formula & space group & theory & remark & ΔE$_{f}$ [eV/atom] \\
\hline
ZrGe$_{2}$SiO$_{8}$ & #38 & DFT (PBEsol) & doubtful: it includes the strain energy of another functional's geometry & -2.31 \\
Pb3Ge13 & P3m1 & PET-OMat-S (machine-learned potential) & - & 0.15 \\
Hf3ZrO8 & Amm2 & DFT (PBEsol) & - & -3.62 \\
LaLuAl$_{2}$O$_{6}$ & #155 & SevenNet-l3i5 (machine-learned potential) & - & -3.29 \\
MgGeSi$_{2}$P$_{4}$ & #82 & DFT-LDA & doubtful: it includes the strain energy of another functional's geometry & -0.15 \\
PbCdSSe & #25 & DFT (PBE) & doubtful: it includes the strain energy of another functional's geometry & -0.45 \\
Mg$_{3}$CdSe$_{2}$Te$_{2}$ & #47 & MS2 & - & -0.87 \\
Li$_{4}$InGe & #187 & BLYP & doubtful: it includes the strain energy of another functional's geometry & -0.29 \\